First-principles data

Within DFT-r2SCAN, monoclinic Al₄GaAs₂Sb₃ (Cm) is found to have a direction-averaged hole mass m_h (harmonic mean) of 0.280 m_0.
Within DFT-HSE06, a neutral As-on-Co antisite defect (As_Co) in orthorhombic NiCoAs (Pnma) (24-atom supercell, referenced to the pure elements) (remark: doubtful: it includes the strain energy of another functional's geometry) is found to have a defect formation enthalpy ΔH_f of 3.21 eV.
a (1 1 0)-oriented tetragonal CoRh surface (P4mm) (3.7 Å thick film) was studied in DFT-r2SCAN (remark: doubtful), where its vacuum work function equals 4.71 eV.
Within vdW-DF3-opt2, the (001) surface of SrNi4P2 (P42/mnm) (8.7 Å film) is found to have a vacuum work function of 3.82 eV.
Sn replacing As (Sn_As) (site 1 of 2) in orthorhombic Ga₄As₃Sb (Pmm2) (on 1 of 12 sublattice sites) was studied in PET-MAD-S 1.6 (machine-learned potential), where its ΔE_sub equals 1.41 eV.
Within OFR2, a (1 0 0)-oriented orthorhombic Ge₂Si₂C surface (Imm2) (7.1 Å thick film) (remark: doubtful: the cells may differ in a second way, such as a distortion that only some of them made, so their differences needn't come from the stated change) is found to have a vacuum work function of 4.38 eV.
Within HSE12s, La substituting for Sr (site 2 of 2) in Sr3NbAl2O9 (P-3m1) (11.1% La) is found to have a mean density of states in a window of roughly ±0.4 eV centred on E_F of 0.269 states/eV per atom.
Within DFT-PBEsol, tetragonal RuZr₂Sr₃O₉ (P4/mmm) is found to have a mean density of states in a window of roughly ±0.4 eV centred on E_F of 0.223 states/eV per atom, a spin polarisation in the vicinity of the Fermi level of -10.64 % and a maximum local spin moment of 1.104 μB.